At the PBE+D3(BJ) level, InSb3Te6 (space group R3m) shows an E_f of -0.16 eV/atom.

According to GGA-PBE, WV3N4 (space group No. 164) (remark: doubtful: it includes the strain energy of another functional's geometry) has an E_f of -0.91 eV/atom.

According to MACE-MPA-0 (machine-learned potential), Ge2ZrSiO6 (space group No. 38) has an E_f of -2.26 eV/atom.

At the MACE-MPA-0+D3(BJ) (machine-learned potential) level, BaSrCu4O4 (space group I-4m2) shows an E_f of -1.44 eV/atom.